crystal, symmetry, lab value, theory, remark, result
MoSe₂Te₂Ti, P3m1, -, rev-vdW-DF2, -, heat of formation -0.62 eV/atom
Co (cobalt metal), Fm3̄m, saturation moment per atom 1.751 μB (β), revPBE, -, total magnetic moment per atom 1.69 μB/atom
In2AsSb, P3m1, -, DFT (PBEsol), without LO-TO splitting, highest phonon wavenumber at q = 0 (without LO–TO splitting) 203 cm⁻¹
LuMnRh₂, Fm3̄m, -, vdW-DF-C09, -, total magnetic moment per atom 1.09 μB/atom